DFT results

r²SCAN+rVV10 gives the band of the antisymmetric Si-O stretch of O bonded to two Si (one mode per cell) at the reacting site before the step O-SiH3* + H2O → O-SiH2(OH)* + H2 (earlier: SiH3(NiPr2) binds at O-H and loses NiPr2 as HNiPr2) on (101) surface of α-cristobalite SiO₂ with 4.9 Q³ silanols/nm² (1.6 nm² per periodic cell) (remark: such values missed their lab check in r2SCAN+rVV10) a harmonic wavenumber of 1162 cm-1 and a harmonic wavenumber with D in place of H of 1154 cm-1.